Computed values

crystal & space group & case & functional & result \\
\hline
Ti5B9C & Amm2, orthorhombic & - & DFT-r2SCAN & shear modulus 254.4 GPa; Young's modulus 579 GPa \\
LiTi2Te4 & R-3m, rhombohedral & (11-26) slab & r²SCAN+rVV10 & surface energy 0.5 J/m2 \\
SnV2O5 & C2/c, monoclinic & - & r²SCAN+U+rVV10 & calculated least direct gap 0.37 eV \\
TlMg2OsO6 & C2, monoclinic & - & DFT-HSE06 & formation energy -1.6 eV/atom \\
PtRuO4 & I4_1md, tetragonal & - & LAK & density 9.00 g/cm³ \\
HfMoO5 & P4/nmm & - & r²SCAN+rVV10 & volume 16 Å³/atom \\
Ba3SrMg2Ir2O12 & Pn-3m, cubic & (111) slab & DFT-r2SCAN & surface energy 1.2 J/m2 \\
RuIrO5 & P21/c & - & r²SCAN+U+rVV10 & magnetic moment 0.0 μB/atom \\